DFT results

According to PBE+D3(BJ), WVN2Se2 (space group #123) (remark: doubtful: the average over energy may be far from the value at the Fermi level itself, and can even change the other way) has a density of electronic states g(E) within roughly 0.2 eV on either side of the Fermi level of 0.636 states/eV per atom and a spin polarization P close to the Fermi level of 21.83 %.
According to GFN1-xTB (tight binding), Si2CGe (space group #156) (+1.5% uniaxial strain along [1-100]) has a density of electronic states g(E) within roughly 0.4 eV on either side of the Fermi level of 0.181 states/eV per atom.